Calculated properties

* CaGa6Te10 in C2: r2SCAN+rVV10 shifted to the HSE06 gap long-wavelength index of refraction 2.89, clamped-ion dielectric permittivity ε(∞) 8.35, refractive index at 589 nm 3.37, birefringence in the long-wavelength limit 0.041, optical anisotropy Δn (589 nm) 0.100, photon energy hν at the 1 per micron onset of direct absorption 1.93 eV